Computed values

According to r2SCAN, tungsten disilicide (I4/mmm) (C11b structure, (010)[100] shear, all other stress components relaxed) has a strain energy (at 1.4% shear strain) of 1.8 meV/atom, a strain energy (at 3.5% shear strain) of 11.2 meV/atom, a strain energy (at 7% shear strain) of 44.0 meV/atom, a strain energy (at 10.5% shear strain) of 97.1 meV/atom and a strain energy (at 14% shear strain) of 168.4 meV/atom. According to ωB97M-V//ωB97X-D3(BJ), the SnF2(OH) + F channel of gas-phase SnF3(OH) dissociation (remark: not checked against measurements) has a bond dissociation energy at 0 K of 4.60 eV. According to rev-vdW-DF2, adsorbed cyclo-CH2CH2CH2CH2CH2 on hexagonal MoSi2(10-11) with Si termination has a zero-point energy change on adsorption of 0 eV, a net Bader charge on the adsorbate of -0.05 e, a work function change on adsorption (one adsorbate per 1.07 nm²) of -0.17 eV and a highest harmonic wavenumber of the adsorbate of 2994 cm-1. According to optB88-vdW//rev-vdW-DF2, SiH2I adsorbed on Si-terminated PtSi(011) (axes b < a < c) precovered with 6.3 Cl per nm² (1.58 nm² of surface per periodic cell) (remark: the same calculation in rev-vdW-DF2 missed its lab check on clean surfaces) has a formation energy (against SiH4(g), HI(g) and H2(g)) of -0.93 eV and a change in adsorption energy from the clean surface (positive if weaker) of 0.89 eV. According to scalar-relativistic r2SCAN, a two-atom system of uncharged S and Ar in free space (lowest of the calculated electronic states) has a highest occupied orbital energy (1.6 Å apart) of -5.39 eV, a highest occupied orbital energy (1.8 Å apart) of -5.63 eV, a highest occupied orbital energy (2 Å apart) of -5.81 eV, a highest occupied orbital energy (2.2 Å apart) of -6.00 eV, a highest occupied orbital energy (2.4 Å apart) of -5.99 eV and a highest occupied orbital energy (2.6 Å apart) of -6.11 eV. At the harmonic transition-state theory on RPBE//rev-vdW-DF2 level, CH3C(CH)(CH3)NH2* → CH3C(C)(CH3)NH2* + H* on Ni(111) shows a log10 of the forward rate constant in s⁻¹ (200 °C) of 9.5, a log10 of the forward rate constant in s⁻¹ (300 °C) of 10.1, a log10 of the forward rate constant in s⁻¹ (400 °C) of 10.6 and a log10 of the backward rate constant in s⁻¹ (300 °C, per site at unit coverages) of 7.7. According to r2SCAN + SOC, Y2Al3Si2 (C2/m) (crystal structure from r²SCAN, cell edges b, c, a in order of increasing length) has a product ρλ of resistivity and mean free path (constant mean free path, from the conductivity's mean over directions) of 19.6 ×10⁻¹⁶ Ω m². At the RPBE on r2SCAN geometries level, vacancy-mediated Li diffusion in scandium trialuminide (Pm-3m) (replacing aluminum, with an aluminum-site vacancy as its partner) (remark: not checked against measurements; activation energies built on it missed their lab check) shows a migration barrier (in all three dimensions) of 0.95 eV and a top of the highest hop in which the guest moves (above the lowest guest-vacancy pair) of 0.64 eV. At the PBE0-D3(BJ)//ωB97X-D3(BJ) level, the gas-phase dissociative ionization e⁻ + RuF6 → RuF5⁺ + F + 2 e⁻ (remark: not checked against measurements) shows a thermochemical threshold energy at 0 K of 13.84 eV. According to r2SCAN, a Ga atom (bonded to 4 O at 1.82 to 1.88 Å) in amorphous InGaZnO4 (defect-free, quenched sample 2) (remark: such values missed their lab check; a learned potential made the glass) has a quadrupole coupling C_Q of ⁷¹Ga of 16.0 MHz and a field-gradient asymmetry η of 0.73. At the RPBE-D3//r2SCAN+rVV10 level, the GeCl4/α-Al2O3(0001) adsorption system, bare surface (adsorbed as the whole molecule, 0.73 per square nanometre) (remark: not checked against measurements; at best metastable, as a reacted form is lower in r2SCAN+rVV10) shows an adsorption energy (negative if bound) of -0.62 eV. At the r2SCAN level, an O atom (bonded to 2 Ga and 1 Zn; 2.66 Å from the defect) at interstitial H (charge -1; as H on metal; nearest metals Zn at 1.7 Å, Zn at 1.8 Å, In at 2.1 Å, In at 3.1 Å and In at 3.3 Å) in amorphous multicomponent oxide with In, Ga and Zn cations in a mole ratio of 2:1:1 (remark: such values missed their lab check; a learned potential made the glass; usually not the lowest form at this charge) shows a quadrupole coupling C_Q of ¹⁷O of 5.35 MHz and a field-gradient asymmetry η of 0.18. According to PBE0-D3(BJ)//ωB97X-D3(BJ), the dissociative attachment process e + POBr2 → Br⁻ + POBr in the gas phase (remark: not checked against measurements) has a thermochemical threshold energy at 0 K of -1.93 eV. At the optB88-vdW//rev-vdW-DF2 level, the reaction MoHCl4* → MoCl4* + H* on Mo(110) (remark: the same calculation in rev-vdW-DF2 missed its lab check; the saddle is mainly another motion than the bond's breaking) shows an activation barrier from the adsorbed reactant of 0.33 eV. According to ωB97M-V/SMD//B3LYP-D4, In–O bond cleavage in the In silicate cluster model [In(OH)3-OSi(OH)3]⁻ by HF2⁻ in aqueous solution (with 3 extra explicit water molecules and 1 M etchant, route where the new group first attaches to the metal) (remark: this method missed its lab check; the change with temperature is unreliable; continuum solvation is poor at so high a charge; the metal has fewer neighbors than in many solids, so may react far more easily than its film; the metal may hold too few waters; ωB97M-V's barriers on metals are below measured ones; forms with a further bridge, which can be much lower, were left out) has a Gibbs energy barrier at 80 °C (largest rise from the reactants or any minimum reached first) of 27.5 kJ/mol and a log10 of the Eyring rate per bond in s⁻¹ (80 °C, 1 mol/L of etchant) of 8.8. At the DD-PBE0 on HSE06 geometries level, a Mg vacancy defect in B1 magnesium oxide (charge +2, spin 2, about D4h symmetry, nucleus: Mg with 6 O at 2.06 to 2.11 Å, 4.74 Å from the atom with the most spin, mean of 2 alike) (remark: HSE06, which gave the structure, may spread the hole too far; the isotropic part lacks core polarization) shows an isotropic ²⁵Mg hyperfine coupling a of 0.33 MHz and an axial ²⁵Mg hyperfine coupling b (A∥ = a + 2b) of -0.09 MHz. According to PBEsol (partly with r2SCAN force constants) + T-matrix and Boltzmann transport, a substitutional Zn dopant in carbon (Fd-3m) (q = -2, without phonon-carrier scattering) (remark: the same calculation in r2SCAN missed its lab check on dopants that give free carriers; from a small supercell, whose images affect the defect strongly) has a threshold defect concentration (lowering the lattice thermal conductivity at 300 K by 10%) of 1.4e+18 cm⁻³ and a threshold defect concentration (lowering the lattice thermal conductivity at 300 K by 50%) of 2.2e+19 cm⁻³. According to r2SCAN+rVV10 on rev-vdW-DF2 geometries, an ordered monolayer of the sulfonic acid C10H5F17O3S (R-SO3H → RSO3* + H*, R = 1H,1H,2H,2H-perfluorodecyl, H* on a surface anion) on clean Cu2O(111) (2-molecule cell, 2.15 molecules/nm²) (remark: this kind of calculation missed its lab check; such changes were mostly too negative; a non-stoichiometric surface may be more stable; includes a rearrangement of the surface) has a change in work function on coating (the step in the vacuum level, with no band bending) of -0.02 eV. According to r2SCAN, an O vacancy–SH complex near the amorphous SiO2/amorphous InGaZnO4 interface (model 2) (0.5 Å into the a-InGaZnO4 from interface 1) (remark: one site in one model; includes a wider rearrangement of the stack; a lower structure may be missing; the passivant doesn't stay bonded at the defect; not checked against measurements) has a binding energy (positive if bound) relative to a free SH radical (Fermi level at the VBM of amorphous InGaZnO4) of 2.49 eV, a binding energy (positive if bound) relative to a free SH radical (Fermi level at mid-gap of amorphous InGaZnO4) of 3.24 eV and a binding energy (positive if bound) relative to a free SH radical (Fermi level at the CBM of amorphous InGaZnO4) of 4.00 eV. According to RPBE//r2SCAN+rVV10, the reaction O(surface) + H2S(g) → S(surface) + H2O(g) on rearranged form of bare monoclinic HfO2(001), after replacing 2.8 O per nm² by S (1.05 nm² cell) (remark: not checked against measurements) has a mean reaction energy (from zero up to this coverage) of -0.09 eV and a mean reaction energy (from 0.9 per nm² up to this coverage) of -0.07 eV. At the scalar-relativistic LDA level, a two-atom system of uncharged Ca and Bi in free space (energies in the center-of-mass system, classical scattering by the repulsive branch of the lowest state identified) (remark: not checked against measurements) shows a momentum-transfer cross section (at 100 eV) of 5.12 Å², a momentum-transfer cross section (at 300 eV) of 3.09 Å², a momentum-transfer cross section (at 1000 eV) of 1.63 Å² and a momentum-transfer cross section (at 3000 eV) of 0.845 Å². At the r2SCAN+rVV10//rev-vdW-DF2 level, the reaction CH3CH2CH2CH3* → CH3CH2CH2CH2* + H* on Ru(10-15) (remark: not checked against measurements) shows a reaction energy (each species adsorbed separately) of -0.36 eV. At the RPBE ΔSCF on r2SCAN+rVV10 geometries level, an O atom (bonded to C, and to Si of the surface) of intact adsorbed acetic acid on bare NiSi (010) substrate (Pnma axes, b < a, c) (θ = 0.89 nm⁻²) (remark: not checked against measurements; the thin slab distorts; the surface is metastable, as it has a lower form; at best metastable, as a reacted form is lower) shows a core-level O 1s binding-energy shift (relative to O bonded to C in gaseous AcOH, after adding the adsorbate-free surface's work function) of -1.97 eV. At the transition-state theory on HSE06-D3(BJ)//r2SCAN+rVV10 level, the reaction MoCl5 → MoCl4* + Cl* at a full inhibitor layer of (dimethylamino)trimethylsilane (bound by SiMe3(NMe2) + H* → SiC3H9* + C2H7N; 3.9 per nm²), less one molecule per cell, on amorphous Ta2O5 with 4.7×10¹⁴ OH/cm² (10 Pa gas pressure, 1.27 nm² cell) (remark: not checked against measurements; a higher saddle may lie on the way; a product has no bond to the surface, and might desorb; an unconfirmed saddle; one patch of a glass that a learned potential made; the product can fall back, so it assumes a further step that takes 1 s; the slab has a lower form; with estimated vibrations) shows a log10 of the net rate per site in s⁻¹, ignoring competing reactions (250 °C) of -1.5, a log10 of the net rate per site in s⁻¹, ignoring competing reactions (400 °C) of -4.0 and a log10 of the net rate per site in s⁻¹, ignoring competing reactions (550 °C) of -5.6.